compound  space group  system  theory  remark  result
As2GaIn2Sb  P-3m1  Ge_Ga center, 1/4 substitution  MS-B86bl  doubtful: it includes the strain energy of another functional's geometry  energy of substitution 0.24 eV
AlAu2Ba6  Fmmm  (100) slab, t_film = 8.5 Å  DFT-HSE06  -  DOS within ~0.2 eV of E_F 0.806 states/eV per atom
CuO4Sn3  Amm2  sheet, 2-layer-thick film  HSE12s  -  DOS within ~0.2 eV of E_F 0.119 states/eV per atom
C4CsO4Rb3  Amm2  -  vdW-DF-C09  -  effective mass of electrons 0.60 m₀